First-principles data

PBE0-D3(BJ)/SMD//B3LYP-D4 run on aqueous Si-Si bond oxidation with H2O2 as the oxidant in the Si(OH)3-Si(GeH3)3 cluster used to model SiGe, multistep oxidation in 1 M etchant with 3 extra explicit solvent waters (remark: this method missed its lab check) finished: ΔG of the reactant complex vs. separated reactants (25 °C) = 14.7 kJ mol⁻¹, ΔG(INT) vs. separated reactants (adduct, 25 °C) = 69.2 kJ mol⁻¹, Gibbs free energy change from the free reactants to the second transition state (Si–O bond forms as the Si–Si and O–O bonds break, with 2 hydrogen transfers) at 25 °C = 83.0 kJ mol⁻¹, Gibbs free energy change from the separated reactants to the product complex at 25 °C = -488.1 kJ mol⁻¹